Computed values

PBEsol ΔSCF on r2SCAN+rVV10 geometries run on silanol-terminated SiO2 (α-cristobalite, (101) face) with 4.9 single ≡Si–OH sites per nm², C atom (in a molecule with no bond to the surface; bonded to H, 2 C and Ir; one of 8 alike) of intact adsorbed (1,3-cyclohexadiene)(methylcyclopentadienyl)iridium, coverage 0.61 × 10¹⁴ cm⁻² (remark: not checked against measurements) finished: core-level C 1s binding-energy shift (relative to C bonded to H, 2 C and Ir in gaseous Ir(MeCp)(chd), a mean over 8 such atoms) = 0.01 eV
r²SCAN run on monoclinic hafnium(IV) oxide, Ba-Cu pair (Ba_Hf–Cu_i), ground-state configuration in each charge state (remark: not checked against measurements) finished: Ω_rel for q = -1 with EF at the valence-band maximum = 23.0 Å3, V_rel (q = -1, EF = CBM) = 22.1 Å3, dΔE_f/dε for (001) in-plane biaxial strain (positive in tension), q = -1, εF = 0 at the VBM = -526 meV/%, strain derivative of the defect formation energy under uniaxial tension along [100], charge state -1, Fermi level at the VBM = -188 meV/%